amorphous HfO2 with 6.7 F atoms/nm², F atom (bonded to Xe, and to Hf of the surface) of intact adsorbed XeF2, coverage 0.84 per nm² | r2SCAN ΔSCF on r2SCAN+rVV10 geometries (remark: not checked against measurements; one small patch, and a learned potential made the glass; the surface is metastable, as it has a lower form; at best metastable, as a reacted form is lower; less sure, as electrons probably drifted into a level that the hole pulls down) | F 1s binding energy shift relative to F bonded to Xe in gas-phase XeF2: 0.37 eV | screening contribution to the F 1s binding energy shift with respect to F bound to Xe in gaseous XeF2: -1.36 eV